DFT results

Within rev-vdW-DF2, a single Ti-for-Si substitution 1.9 Å under the mixed Co–Si termination of CoSi₂(110) is found to have a z(Ti) − z(top atoms of clean surface) of -1.82 angstrom, an off-site displacement of Ti of 0.05 angstrom, a Ti–Co NN distance of 2.30 angstrom, a Ti–Si NN distance of 2.68 angstrom, a Ti Bader charge of 1.25 e and a largest shift in a host atom's position of 0.10 angstrom.
Within rev-vdW-DF2, Ti in place of one Al atom 4.9 Å below the Al/Sc-terminated Al3Sc(111) surface is found to have a z(Ti) − z(top atoms of clean surface) of -4.89 angstrom, an off-site displacement of Ti of 0.03 angstrom, a Ti–Al NN distance of 2.83 angstrom, a Ti–Sc NN distance of 2.93 angstrom, a Ti Bader charge of 0.58 e and a largest shift in a host atom's position of 0.10 angstrom.
a single Ti-for-Mo substitution 2.4 Å deep in the Si-terminated (101̄1) slab of hexagonal MoSi₂ was studied in rev-vdW-DF2, where its z(Ti) − z(top atoms of clean surface) equals -2.32 angstrom, its off-site displacement of Ti equals 0.05 angstrom, its Ti–Si NN distance equals 2.51 angstrom, its Ti Bader charge equals 1.09 e and its largest shift in a host atom's position equals 0.06 angstrom.